Simulation summary

m-HfO₂ (011) slab in vacuum (P21/c, 4 cation layers), bare surfaces / r²SCAN+rVV10 (remark: not checked against measurements) / surface excess stress parallel to the cell edge of length 5.09 Å (positive values indicate tension) -2.35 N/m / surface stress ⊥ 5.09 Å cell edge (+ tensile, − compressive) 1.57 N/m / absolute in-plane shear surface stress parallel to the 5.09 Å cell edge 0.53 N/m